Computed values

wurtzite ZnS (P63mc), +1% uniaxial strain along [0001] by DFT (PBEsol) => energy relative to the unstrained cell 0.545 meV/atom, uniaxial stress, positive in tension 1.245 GPa
SnS (Pnma), -2% uniaxial strain along [001] by DFT (PBEsol) => energy relative to the unstrained cell 0.902 meV/atom, uniaxial stress, positive in tension -0.573 GPa
AgCuGa2Se4 (I-4, tetragonal), +1% (001) biaxial strain by DFT (PBEsol) => energy relative to the unstrained cell 0.969 meV/atom, mean in-plane stress, positive in tension 0.676 GPa
V4CN3 (Pm-3m, cubic), uniaxially strained by -2.4% along [001] by GFN1-xTB (tight binding) => energy relative to the unstrained cell 3.517 meV/atom, uniaxial stress, positive in tension -6.874 GPa
LiScSTe (Pmm2), -2% biaxial strain in the (001) plane by DFT (PBE) => energy relative to the unstrained cell 6.961 meV/atom, mean in-plane stress, positive in tension -2.508 GPa
Zr2SnPtSe8, sheet, +0.8% uniaxial strain along a shortest lattice vector by GFN1-xTB (tight binding) => energy relative to the unstrained cell 0.282 meV/atom, uniaxial stress, positive in tension 0.310 N/m
Li8HfO6 (R-3, rhombohedral), -1.2% (11-20) biaxial strain by DFT (PBEsol) => energy relative to the unstrained cell 1.813 meV/atom, mean in-plane stress, positive in tension -2.615 GPa
SbVTe4, two-dimensional crystal, +3% in-plane uniaxial strain perpendicular to the shortest lattice vector by DFT (PBE) (remark: doubtful) => energy relative to the unstrained cell 5.880 meV/atom